DFT results

| formula | symmetry | case | method | remark | result |
|---|---|---|---|---|---|
| VNbSc<sub>2</sub>O<sub>7</sub> | Cm | - | HSE06 | - | average electron effective mass 1.26 m_0 |
| TiW<sub>5</sub>N<sub>6</sub> | P-6m2 | - | r²SCAN | - | calculated energy band gap 0.0 eV |
| BaSr2Mg | P4/mmm | - | OFR2 | - | calculated energy band gap 0.0 eV |
| LiFeZr2O6 | R3 | - | r²SCAN+rVV10 | - | enthalpy of formation -2.9 eV per atom |
| Pd<sub>2</sub>Nb | Immm | ε<sub>biax</sub> = -2% in the (100) plane | GGA-PBEsol | without LO-TO splitting | ω<sub>max</sub>(Γ) 218 cm^-1 |
| Au<sub>2</sub>Ni<sub>3</sub>Y | P6/mmm | - | r²SCAN+rVV10 | - | calculated energy band gap 0.0 eV |
| GaZr<sub>3</sub>C | Pm-3m | - | r²SCAN-L | - | enthalpy of formation -0.6 eV per atom |
| In3GaN2As2 | Amm2 | - | r²SCAN | - | atomic volume 20 Å3/atom |